amorphous In-Ga oxide (In:Ga = 1:2), Ga atom (neighbours O at 1.86, 1.91, 1.98, 2.00 and 2.14 Å; nearest metal Ga at 2.81 Å; 3.72 Å from the defect) at an O vacancy (charge +2; the missing O was bonded to 1 In and 2 Ga; nearest metals Ga at 1.8 Å, In at 2.1 Å, Ga at 2.6 Å, Ga at 3.2 Å and In at 3.3 Å) / r2SCAN meta-GGA (remark: such values missed their lab check; a learned potential made the glass; includes a lasting rearrangement of the glass) / gallium-71 quadrupolar coupling C_Q: 13.2 MHz / quadrupolar asymmetry: 0.49
amorphous In-Ga oxide (In:Ga = 1:1), Ga atom (bonded to 4 O; 3.71 Å from the defect) at an O vacancy holding two H (charge +2; as one H on metal and a hydroxyl; the missing O was bonded to 2 In and 1 Ga; nearest metals Ga at 1.8 Å, In at 2.3 Å, In at 2.9 Å, In at 3.7 Å and Ga at 3.7 Å) / r2SCAN meta-GGA (remark: such values missed their lab check; a learned potential made the glass; the sign means little, as η is near 1) / gallium-71 quadrupolar coupling C_Q: 18.1 MHz / quadrupolar asymmetry: 0.93
amorphous InGaZnO4 of low density (5.53 g/cm³), Ga atom (bonded to 5 O; to 6 O without the defect; 3.87 Å from the defect) at an O vacancy with one H 2.7 Å away (charge -1; as H on metal; the missing O was bonded to 1 Ga and 2 Zn; the metals nearest to the vacant site are Ga at 1.4 Å, Zn at 1.8 Å, Ga at 2.9 Å, Zn at 3.4 Å and Ga at 3.7 Å) / r2SCAN meta-GGA (remark: such values missed their lab check; a learned potential made the glass; metals trap two of the electrons, and in HSE06 such forms are almost never as stable as charge +1) / gallium-71 quadrupolar coupling C_Q: -27.7 MHz / quadrupolar asymmetry: 0.83
a-Ga-Zn-O (cation ratio Ga:Zn = 1:1), Ga atom (bonded to 4 O at 1.83 to 1.88 Å) (the lower in coupling of 2 such), quenched, defect-free, sample ID 3 / HSE06 on r2SCAN geometries (remark: such values missed their lab check; a learned potential made the glass) / gallium-71 quadrupolar coupling C_Q: 10.9 MHz
amorphous indium gallium zinc oxide with an atomic ratio of In:Ga:Zn = 2:1:3, Ga atom (bonded to 4 O; 3.81 Å from the defect) at interstitial H (charge -1; as a hydroxyl; nearest metals Zn at 2.5 Å, Zn at 2.6 Å, In at 2.8 Å, Ga at 3.0 Å and In at 3.2 Å) / r2SCAN meta-GGA (remark: such values missed their lab check; a learned potential made the glass; it may ionize in a larger cell; metals trap two of the electrons, and in HSE06 such forms are almost never as stable as charge +1; includes a lasting rearrangement of the glass) / gallium-71 quadrupolar coupling C_Q: 16.1 MHz / quadrupolar asymmetry: 0.84
amorphous indium gallium zinc oxide with an atomic ratio of In:Ga:Zn = 1:4:1, Ga atom (bonded to 4 O; 2.97 Å from the defect) at an O vacancy (charge +2; the missing O was bonded to 2 Ga and 1 Zn; nearest metals Zn at 2.0 Å, Ga at 2.4 Å, Ga at 3.0 Å, Zn at 3.5 Å and In at 3.6 Å) / LAK on r2SCAN geometries (remark: such values missed their lab check; a learned potential made the glass; the sign means little, as η is near 1) / gallium-71 quadrupolar coupling C_Q: 19.8 MHz
a-In-Ga-O (cation ratio In:Ga = 1:5), Ga atom (with a share of the trapped electrons; neighbours O at 1.90, 1.92 and 1.98 Å; nearest metal Ga at 2.54 Å; 2.54 Å from the defect) at interstitial H (charge -1; as a hydroxyl; nearest metals Ga at 2.4 Å, Ga at 2.5 Å, Ga at 2.5 Å, Ga at 2.7 Å and Ga at 2.8 Å) / LAK on r2SCAN geometries (remark: such values missed their lab check; a learned potential made the glass; metals trap two of the electrons, and in HSE06 such forms are almost never as stable as charge +1) / gallium-71 quadrupolar coupling C_Q: 40.2 MHz / quadrupolar asymmetry: 0.42
a-In-Ga-O (cation ratio In:Ga = 2:1), Ga atom (bonded to 5 O; 3.95 Å from the defect) at an O vacancy holding one H (charge +1; as H on metal; the missing O was bonded to 4 In; nearest metals In at 2.2 Å, In at 2.2 Å, In at 2.4 Å, In at 2.6 Å and In at 3.6 Å) / LAK on r2SCAN geometries (remark: such values missed their lab check; a learned potential made the glass) / gallium-71 quadrupolar coupling C_Q: -28.2 MHz